According to DD-PBE0 on HSE06 geometries, the (Si_Zr + Ti_Zr) complex in baddeleyite (ZrO2) (charge -1, spin 1/2, about C1 symmetry, nucleus: Zr with 7 O at 2.07 to 2.25 Å, 3.37 Å from the atom with the most spin) (remark: not checked against measurements) has a ⁹¹Zr quadrupole coupling constant CQ of -25.5 MHz.